Computed values

reaction Ti(CH3CH(CH2)CH3)(N(CH3)2)2Cl* + H* → Ti(N(CH3)2)2Cl* + CH3CH(CH3)CH3* on Al-terminated Al3Ti(110) by r²SCAN+rVV10//rev-vdW-DF2 (remark: the same calculation in rev-vdW-DF2 missed its lab check) => activation barrier from the separately adsorbed reactants 0.42 eV